Calculated properties

| Crystal | Symmetry | System | Theory | Result |
|---|---|---|---|---|
| Al₂CS | #166 | (112̄0)-oriented surface, film thickness 9.6 Å | GGA-PBE | surface energy γ 1.44 J/m2 |
| Ge4SSe3 | - | sheet | HSE | calculated band gap 1.37 eV |
| Na₃Y₂InS₆ | #12 | - | GGA-PBEsol | bulk modulus 49 GPa |
| TiWN₂ | #187 | C_N, x_C = 5.56% | GGA-PBEsol | N(E) within ~0.4 eV of EF 0.257 states/eV per atom |